Simulation summary

r2SCAN run on CsKPtC₂ in P2/m, no. 10, 1:1 superlattice finished: mean separation ⟨d⟩ between cesium and its 9 closest neighbors = 3.430 Å, mean separation ⟨d⟩ between potassium and its 9 closest neighbors = 3.440 Å
PBE+D3(BJ) run on SnS₂, isolated sheet, 2L, θ = 180°, S aligned over a deeper S atom finished: unit-cell parameter a = 3.659 Å, mean nearest-neighbour distance = 2.580 Å, height difference Δz between the highest and lowest atoms = 8.820 Å, distance between the centres of the two layers = 5.856 Å